| crystal | space group | case | theory | remark | result |
|---|---|---|---|---|---|
| Rh | Fm-3m | substitutional P (Rh site) at the 1/2⟨110⟩ dislocation of 60° character, b = 1/2⟨110⟩, line direction ⟨110⟩, slip plane (111), defect spacing of 8.0 Å along the line | DFT-PBEsol | the same calculation in r2SCAN missed its lab check in other metals | binding energy to the dislocation (positive = attractive) 0.96 eV |
| wurtzite AlN co-doped with Be (4.17% of cation sites) and Zr (4.17% of cation sites) | - | zero external stress, random alloy modelled by one Al<sub>44</sub>Be<sub>2</sub>Zr<sub>2</sub>N<sub>48</sub> SQS, no domain walls | r²SCAN+rVV10 | not checked against measurements | stress-form piezoelectric constant (e33) 1.66 C/m2; stress-form piezoelectric constant (e31) -0.60 C/m2; stress-form piezoelectric constant (e15) -0.30 C/m2; effective piezoelectric stress coefficient e<sub>31</sub>,f of a clamped film -1.13 C/m2 |
| added Ca atom in a-SiBCN (8% H) | - | q = +2, E<sub>F</sub> = E<sub>g</sub>/2 above the VBM, average of the lowest-energy sites of all cells | PBEsol on r²SCAN geometries | not checked against measurements; the glass is a bond-switching model; the guest binds to a flaw of the glass in some cells; the glass settled further in some cells | solution energy with bulk calcium as the reference state -1.80 eV; insertion energy relative to an isolated Ca atom -3.90 eV |
| hydroxylated monoclinic ZrO2(-111), with 4.5 bridging OH per nm² | - | HfCl4 adsorbed on a full inhibitor layer of ethanol (bound by EtOH + OH* → C2H5O* + H2O; 4.5 per nm²), 1.33 nm² cell | ωB97M-V//r²SCAN+rVV10 | not checked against measurements | adsorption energy for molecular (undissociated) adsorption, negative if favourable -0.52 eV |
| low-density a-InGaZnO<sub>4</sub> model with ρ = 5.53 g·cm⁻³ | - | O atom (neighbours Ga at 1.91 Å (which has 4 O), Zn at 1.91 Å (4 O), In at 2.05 Å (3 O); 2.42 Å from the defect) at an O vacancy holding one H (charge 0; as H on metal; the missing O was bonded to 3 In and 1 Ga; nearest metals Ga at 1.9 Å, In at 2.3 Å, In at 2.5 Å, In at 2.8 Å and In at 2.9 Å) | HSE06 on r²SCAN geometries | a learned potential made the glass; this form is never the stable one in HSE06 | atomic s spin population ρ<sub>s</sub> in the PAW sphere 0.004 electrons; p contribution to the atom's net spin in its projector augmented-wave (PAW) sphere 0.070 electrons |
| aqueous-phase reaction of F⁻ with SiF<sub>3</sub>-SiH<sub>3</sub> (Si cluster model) that breaks the Si-Si bond | - | extra explicit waters: 3, etchant: 1 M, mechanism: associative | r²SCAN-D4/SMD//B3LYP-D4 | this method missed its lab check | ΔG‡ at 25 °C (maximum rise in G from the reactants or any prior minimum) 66.9 kJ/mol; log10 of the per-bond transition state theory rate in s⁻¹ at 25 °C in 1 M etchant 1.1 |
| NH<sub>2</sub>/NH-terminated β-Si<sub>3</sub>N<sub>4</sub>(0001) (6.0 NH<sub>2</sub> nm⁻², 6.0 NH nm⁻²) | - | band of the N-H stretch of weakly hydrogen-bonded NH2 bonded to Hf and Si (one mode per cell) at the reacting site before the step N-HfCl3* + NH3 → N-HfCl2(NH2)* + HCl (earlier: HfCl4 binds at N-H and loses Cl as HCl), cell area 1.5 nm² | rev-vdW-DF2 | - | mean bond length ⟨r⟩ of the stretching bonds 1.036 Å |
| single Li atom on free-standing monolayer 1H-MoS<sub>2</sub> with a single Mo vacancy | - | transition-state structure for through-plane migration across the sheet | r²SCAN+rVV10 | - | magnitude of z relative to the sheet midplane 1.94 Å; net Bader charge of Li 0.87 e; Hirshfeld magnetic moment of Li 0.00 Bohr magnetons; net spin moment 1 Bohr magnetons; shortest Li-S distance 2.21 Å; E<sub>def</sub> of the sheet 0.45 eV |
| CH<sub>2</sub> on the Si-terminated PtSi(011) surface (axes b < a < c) | - | - | rev-vdW-DF2 | - | Bader charge on the adsorbate (net) -0.80 e; ΔΦ<sub>ads</sub> at an area of 1.58 nm² per adsorbate -0.11 eV; ω<sub>max</sub> of the adsorbate (harmonic) 3103 cm^-1 |
| Ta | Im-3m | freestanding (110) thin film (t = 1.17 nm), slab of 5 atomic layers, ordered Cl adlayer (6.5 atoms/nm²) on the top surface | RPBE on rescaled r²SCAN geometries | - | N(E<sub>F</sub>) per atom of the conductor 1.28 states/(eV atom) |
| dissociation of adsorbed SiCl<sub>2</sub>I<sub>2</sub> into adsorbed SiClI<sub>2</sub> and an adsorbed Cl atom on Si-terminated IrSi(011) (axes b < a < c) | - | - | harmonic transition-state theory on optB88-vdW//rev-vdW-DF2 | the same calculation in rev-vdW-DF2 missed its lab check on barriers; only an estimate, as no saddle converged | log10(k<sub>1</sub>/s⁻¹), forward step, T = 200 °C 7.8; log10(k<sub>1</sub>/s⁻¹), forward step, T = 300 °C 8.8; log10(k<sub>1</sub>/s⁻¹), forward step, T = 400 °C 9.5; log10 of the backward rate constant in site⁻¹ s⁻¹ at 300 °C and unit coverages -6.1; log10 of the reaction probability per gas-surface collision at 300 °C -1.0 |
| a-TiO<sub>2</sub> with a surface OH coverage of 4.1 per nm² | - | reaction O-H* + HfCp2Me2 → O-Hf(C5H5)Me2* + CpH (HfCp2Me2 = bis(cyclopentadienyl)dimethylhafnium), 1.46 nm² supercell, gas pressure 10 Pa | transition-state theory on rev-vdW-DF2//r²SCAN+rVV10 | this method missed its lab check on sticking probabilities; one patch of a glass that a learned potential made; with estimated vibrations | log10 of the net turnover frequency in s⁻¹ at 150 °C, neglecting competing reactions -4.9; log10 of the net turnover frequency in s⁻¹ at 250 °C, neglecting competing reactions -4.5; log10 of the net turnover frequency in s⁻¹ at 350 °C, neglecting competing reactions -4.1; log10 of the net turnover frequency in s⁻¹ at 450 °C, neglecting competing reactions -3.9 |
| amorphous In-Ga-Zn-O (In:Ga:Zn = 2:1:3) | - | In atom (with a share of the trapped electrons; neighbours O at 2.16, 2.23, 2.27, 2.31 and 2.44 Å; nearest metal Zn at 2.71 Å; 1.89 Å from the defect) at an O vacancy (charge 0; the missing O was bonded to 2 In and 1 Zn; nearest metals Zn at 1.7 Å, In at 1.9 Å, In at 2.1 Å, In at 3.3 Å and Zn at 3.5 Å) | DFT (r2SCAN) | not checked against measurements; a learned potential made the glass; it may ionize in a larger cell; with the core hole its sign may differ | initial-state chemical shift of the In 1s binding energy from its mean in the defect-free film 0.35 eV; initial-state ΔBE(In 1s) vs. the same atom without the defect 0.50 eV |
| H at the symmetric [1-100] tilt grain boundary with (11-23) boundary plane in hcp Ru | - | A = 0.83 nm² per solute | DFT (r2SCAN) | not checked against measurements; the host has moments that may be an artifact | E<sub>seg</sub>^FS of an interstitial solute from bulk Ru, solute kept at its as-cleaved position (negative = bound) -0.98 eV |
| elementary step MoO(NH)* → MoON* + H* on β-Mo<sub>2</sub>N(001) (Mo/N termination) | - | - | r²SCAN+rVV10//rev-vdW-DF2 | this method puts whole depositions too far uphill | reaction energy with each species adsorbed separately 0.62 eV |
| amorphous In-Ga-Zn-O (In:Ga:Zn = 1:3:2) | - | O atom (bonded to 2 Ga and 1 Zn at 1.84 to 2.05 Å), undefected host, quenched structure no. 4 | r²SCAN with semicore states | such values missed their lab check; a learned potential made the glass | ¹⁷O quadrupole coupling C_Q (eQV_zz/h) 6.45 MHz |
| amorphous In-Ga-Zn oxide (In:Ga:Zn = 2:2:1) | - | Ga atom (bonded to 4 O at 1.81 to 1.95 Å), defect-free, quenched sample 6 | LAK on r²SCAN geometries | such values missed their lab check; a learned potential made the glass | ⁷¹Ga quadrupolar coupling constant C_Q -20.9 MHz |
| low-cristobalite SiO<sub>2</sub>(101) with 4.9 single silanol groups per square nanometre | - | reaction O-Sn(NMe2)3* + NH3 → O-Sn(NH2)(NMe2)2* + HNMe2 (co-reactant's ligand exchange; following O-H* + Sn(NMe2)4 → O-Sn(NMe2)3* + HNMe2; the grafted Sn is bonded to one O of the surface), 1.63 nm² surface cell | transition-state theory on rev-vdW-DF2//r²SCAN+rVV10 | r2SCAN+rVV10 missed its lab check on barriers; the products lie above the transition state | log₁₀ of the rate of crossing the barrier from the gas, per free site, in s⁻¹, at p = 1 Torr and T = 100 °C 4.5; log₁₀ of the rate of crossing the barrier from the gas, per free site, in s⁻¹, at p = 1 Torr and T = 200 °C 3.8; log₁₀ of the rate of crossing the barrier from the gas, per free site, in s⁻¹, at p = 1 Torr and T = 300 °C 3.3; log₁₀ of the rate of crossing the barrier from the gas, per free site, in s⁻¹, at p = 1 Torr and T = 400 °C 3.0; log10(k/s⁻¹) from the adsorbed state at 100 °C 6.6; log10(k/s⁻¹) from the adsorbed state at 200 °C 7.6 |
| In<sub>2</sub>O<sub>3</sub> in the Ia-3 structure with 1.56% substitution of In by Al (4.8×10²⁰ cm⁻³) | - | periodic array of neutral dopants, site beside 6 O, at the undoped r2SCAN lattice, site symmetry -3 | DFT (r2SCAN) | not checked against measurements; another form is close in energy, and other methods may prefer it | avg. NN bond length at the Al atom 1.986 Å; displacement of the Al atom from its ideal lattice site 0.00 Å; average distance from the original host atom to its nearest neighbors before substitution 2.183 Å; average relative lattice constant change expected on relaxing the supercell -0.194 %; dopant-induced linear strain normalized to dopant density -4.06 Å³; calculated strain-only band gap change ΔE<sub>g</sub> on doping 0.033 eV |
| beta-Ga2O3 | C2/m | N on O's site next to a vacancy of Ga, charge -1, spin 1/2, on the Ga site with 4 O at a mean 1.84 Å and the O site with 3 Ga at a mean 1.87 Å, about C1 symmetry, nucleus: O with 3 Ga at 1.89 to 1.94 Å, 2.62 Å from the atom with the most spin | r²SCAN on HSE06 geometries | this charge is never the stable one; in a test radical the isotropic part was over 25% off the all-electron value | ¹⁷O isotropic hyperfine coupling constant -13.4 MHz; ¹⁷O anisotropic HFCC A<sub>aniso</sub> (A∥ = A<sub>iso</sub> + 2A_aniso) -4.90 MHz |
| otherwise clean GaN(11-20) | - | reaction H2O(g) + H* → OH* + H2(g) (exchange with a surface group; the molecule's H atom bonds to the surface group's H atom, and the rest of the molecule stays on the surface) at a surface Ga atom, 1.14 nm² cell | r²SCAN+rVV10 | - | zero-point energy correction to the activation barrier from the adsorbed state -0.12 eV; zero-point vibrational energy (ZPVE) correction to the transition state energy with respect to the isolated reactants -0.01 eV; ΔE<sub>ZPE</sub> for reactant adsorption before reaction 0.11 eV; ΔZPE (separated reactants → separated products) -0.11 eV |
| P4mm BaTiO<sub>3</sub>(001) ferroelectric capacitor with SrO-terminated SrRuO<sub>3</sub>(001) top and bottom electrodes in short circuit | - | 17 cation planes thick, ending in TiO2, cubic perovskite SrRuO3 strained to fit the film, abrupt single-domain model, with Al in place of all the outermost cations at its top interface, polarized toward the top interface, reached by spontaneous reversal from the opposite polarity | PBEsol on r²SCAN+rVV10 geometries | not checked against measurements; sensitive to spin | E<sub>⊥</sub> in the film (normal to the film plane, negative if opposing P) -0.2 MV/cm |
| Si_2O≡Si dangling bond near the interface in Si(001)/SiO<sub>2</sub>/HfO<sub>2</sub> | - | 0.6 Å into the Si from interface 1, the upper (001) face of Si against SiO2, total charge 0, reaction: Si-H + HF → Si-F + H2 | RPBE | one path at one site in one model; not checked against measurements | reactant-state energy measured from the neutral passivated site and a gas-phase HF molecule at infinite separation 1.07 eV; relative energy of the transition structure (zero: neutral passivated defect alone + gaseous HF) 1.64 eV; FS energy vs. lone neutral passivated center and HF(g) -0.97 eV; total-energy change from separated reactants to separated products -0.97 eV |
| the Σ9 (114)[1-10] symmetric tilt grain boundary in CsCl-type RhAl | - | - | RPBE | not checked against measurements | E<sub>GB</sub> 1.171 J/m² |
| TiN(100) (clean surface) | - | reaction HfCpCl3 → C5H4Cl3Hf* + H* (by C-H scission, with the H going to the surface's N; HfCpCl3 = trichloro(cyclopentadienyl)hafnium), 1.16 nm² supercell | rev-vdW-DF2//r²SCAN+rVV10 | not checked against measurements | reaction energy before product desorption, relative to the separated reactants -1.27 eV |
| gaseous Si(OH)(OEt) | - | name: ethoxo(hydroxo)silicon | r²SCAN-D4//ωB97X-D3(BJ) | not checked against measurements | vertical ionization potential 8.99 eV; AIE 8.35 eV |
| gas-phase dissociative ionization e⁻ + SbMe2(SMe) → SbMe(SMe) + CH3⁺ + 2 e⁻ | - | - | CCSD(T)//ωB97X-D3(BJ) | not checked against measurements | E<sub>th</sub> (thermochemical, 0 K) 12.21 eV |
| the aqueous equilibrium [In(H2O)6]³⁺ + C3H3N2⁻ ⇌ [In(C3H4N2)(OH)(H2O)4]²⁺ + H2O | - | ligand, in any protonation state: imidazole | ωB97M-V/SMD//B3LYP-D4 with 12 explicit outer waters | this method missed its lab check; the method's mean absolute error on like measurements is 1.8 log units | log10 of the complex formation constant at 25 °C 16.5; ΔG°_rxn(25 °C) -94.2 kJ/mol |
| amorphous In-Ga-Zn-O (In:Ga:Zn = 3:2:1) | - | O atom (bonded to 3 In and 1 Zn at 2.01 to 2.20 Å), undefected host, quenched structure no. 1 | r²SCAN with semicore states | such values missed their lab check; a learned potential made the glass | ¹⁷O quadrupole coupling C_Q (eQV_zz/h) 3.02 MHz |
| Mg-doped layered hexagonal ZnO (66.7% of cation sites, layers held flat) | - | lattice-matched in plane to wurtzite (0001), biaxially strained by -1%, one SQS supercell (Mg<sub>32</sub>Zn<sub>16</sub>O<sub>48</sub>) | HSE06 on r²SCAN+rVV10 geometries | this method missed its lab check | calculated bandgap energy (counting any defect levels) 4.48 eV |
| pre-reaction complex of the gas-phase protolysis ZrCl<sub>4</sub> + HCOOH → Zr(HCOO)Cl<sub>3</sub> + HCl | - | 2S+1 = 1 | PW6B95-D3(BJ)//ωB97X-D3(BJ) | not checked against measurements | enthalpy relative to the separated reactants at 298 K -68.2 kJ/mol |
| cubic BAs | F-43m | B-site Co (CoB), lowest formation energy configuration for each q | hybrid DFT (HSE06) | not checked against measurements | lowest principal value of the force dipole tensor at defect charge q = 0 (positive when it dilates the crystal) 4.9 eV; P<sub>2</sub> (q = 0), elastic dipole tensor eigenvalue with P<sub>1</sub> ≤ P<sub>2</sub> ≤ P<sub>3</sub> (positive for expansion) 13.7 eV; largest principal value of the elastic dipole tensor in charge state 0 (positive for lattice expansion) 13.7 eV |